First-principles data

At the r2SCAN with independent particles and HSE06's gap, where absorption reaches 1 per μm level, NaLuGeO4 (#62) (gap: HSE06, wavelength: 589, thickness: 500) (remark: by direct transitions alone, 0.16 eV above the indirect gap) shows an E(α = 1 μm⁻¹) of 5.79 eV.

According to an independent-particle absorption spectrum (r2SCAN, shifted to G0W0's gap), GeSi3 (#115) (remark: by direct transitions alone, 1.87 eV above the indirect gap) has an E(α = 1 μm⁻¹) of 2.94 eV.

According to r2SCAN+U with independent particles and r2SCAN+U's gap, where absorption reaches 1 per μm, α-MnMoO4-type CrVO4 (gap: own, wavelength: 400, thickness: 500) (remark: by direct transitions alone, 0.06 eV above the indirect gap) has an E(α = 1 μm⁻¹) of 2.46 eV.

At the r2SCAN with independent particles and HSE06's gap, where absorption reaches 1 per μm level, Ba2Sc2O5 (Ima2) (remark: 0.48 eV above the gap) shows an E(α = 1 μm⁻¹) of 4.69 eV.

At the r2SCAN+rVV10 with independent particles and HSE06's gap, where absorption reaches 1 per μm level, CdAl4As4Se (#160) (remark: by direct transitions alone, 0.32 eV above the indirect gap) shows an E(α = 1 μm⁻¹) of 2.54 eV.

According to r2SCAN+U with independent particles and r2SCAN+U's gap, where absorption reaches 1 per μm, Ra2Cu3O5 (#65) (remark: by direct transitions alone, 0.33 eV above the indirect gap) has an E(α = 1 μm⁻¹) of 1.38 eV.

According to r2SCAN+U with independent particles and r2SCAN+U's gap, where absorption reaches 1 per μm, Cu3Mo2O8(OH)2 (#2) (remark: 0.37 eV above the gap) has an E(α = 1 μm⁻¹) of 2.56 eV.

According to r2SCAN+rVV10 with independent particles and G0W0's gap, where absorption reaches 1 per μm, Ti2SnO6 (P-31m) (gap: G0W0, wavelength: 800, thickness: 500) (remark: by direct transitions alone, 0.70 eV above the indirect gap) has an E(α = 1 μm⁻¹) of 4.35 eV.

According to r2SCAN+U with independent particles and r2SCAN+U's gap, where absorption reaches 1 per μm, CuV2O6 (P-1) (remark: by direct transitions alone, 0.16 eV above the indirect gap) has an E(α = 1 μm⁻¹) of 1.62 eV.

At the r2SCAN with independent particles and HSE06's gap, where absorption reaches 1 per μm level, SrCa(O2)2 (#5) (gap: HSE06, wavelength: 589, thickness: 500) (remark: by direct transitions alone, 0.55 eV above the indirect gap) shows an E(α = 1 μm⁻¹) of 5.72 eV.

According to r2SCAN+U with independent particles and r2SCAN+U's gap, where absorption reaches 1 per μm, TiTaO4 (#109) (remark: 0.68 eV above the gap) has an E(α = 1 μm⁻¹) of 1.94 eV.

According to r2SCAN+U with independent particles and r2SCAN+U's gap, where absorption reaches 1 per μm, Cu3Nb2O8 (#2) (remark: by direct transitions alone, 0.25 eV above the indirect gap) has an E(α = 1 μm⁻¹) of 2.07 eV.

At the r2SCAN+U with independent particles and r2SCAN+U's gap, where absorption reaches 1 per μm level, Cu2NiTeO6 (#24) shows an E(α = 1 μm⁻¹) of 1.77 eV.

According to r2SCAN+rVV10 with independent particles and HSE06's gap, where absorption reaches 1 per μm, chalcopyrite CuBSe2 (gap: HSE06, wavelength: 589, thickness: 500) (remark: 0.71 eV above the gap) has an E(α = 1 μm⁻¹) of 3.07 eV.

According to r2SCAN+rVV10 with independent particles and HSE06's gap, where absorption reaches 1 per μm, B6As (#166) (remark: by direct transitions alone, 1.00 eV above the indirect gap) has an E(α = 1 μm⁻¹) of 4.40 eV.

At the an independent-particle absorption spectrum (r2SCAN, shifted to HSE06's gap) level, In6IrO12 (#148) (remark: by direct transitions alone, 0.07 eV above the indirect gap) shows an E(α = 1 μm⁻¹) of 1.95 eV.

According to r2SCAN with independent particles and HSE06's gap, where absorption reaches 1 per μm, SrCaGe (#62) has an E(α = 1 μm⁻¹) of 0.91 eV.

At the r2SCAN with independent particles and HSE06's gap, where absorption reaches 1 per μm level, Al2GeS (#122) (gap: HSE06, wavelength: 589, thickness: 500) (remark: by direct transitions alone, 0.57 eV above the indirect gap) shows an E(α = 1 μm⁻¹) of 2.34 eV.

According to r2SCAN with independent particles and HSE06's gap, where absorption reaches 1 per μm, Sb5O7I (#34) has an E(α = 1 μm⁻¹) of 3.70 eV.

At the r2SCAN with independent particles and HSE06's gap, where absorption reaches 1 per μm level, BaAg2GeS4 (#121) (remark: by direct transitions alone, 1.20 eV above the indirect gap) shows an E(α = 1 μm⁻¹) of 2.91 eV.

At the r2SCAN with independent particles and HSE06's gap, where absorption reaches 1 per μm level, Cd4BeS5 (I-4) (gap: HSE06, wavelength: 589, thickness: 30) shows an E(α = 1 μm⁻¹) of 2.67 eV.

At the r2SCAN+rVV10 with independent particles and HSE06's gap, where absorption reaches 1 per μm level, CdZnTe2 (I-42d) shows an E(α = 1 μm⁻¹) of 1.93 eV.

At the an independent-particle absorption spectrum (r2SCAN+rVV10, shifted to G0W0's gap) level, ZnInAsSe (#160) shows an E(α = 1 μm⁻¹) of 1.21 eV, an IPA birefringence Δn(0) in the static limit of 0.051, a spread in the absorption edge across light polarizations of 0.39 eV, a static refractive index in the independent-particle approximation of 2.87, an independent-particle electronic dielectric constant of 8.21 and a calculated absorption onset offset E_onset − Eg of 0.05 eV.

At the r2SCAN with independent particles and HSE06's gap, where absorption reaches 1 per μm level, KAlMo2O8 (#164) shows an E(α = 1 μm⁻¹) of 5.71 eV.